Formula & Symmetry & Case & Functional & Work function Φ [eV] \\
\hline
Y2ZrSb3 & I4/mmm & (100) surface, 8.5 Å film & DFT-PBEsol & 3.94 \\
TiTa2NbC4 & P4mm & (110) surface, 11.0 Å film & HSEsol & 3.62 \\